Computed values

Compound, Space group, Theory, Remark, Bulk modulus [GPa]
B2 ScRu, "Pm-3m, no. 221", r²SCAN, -, 152
Fe8Li3ZnGe4, "I4/mmm, no. 139", r²SCAN, doubtful: it relaxed to a cell whose proportions differ from the given one's by over 8%, 64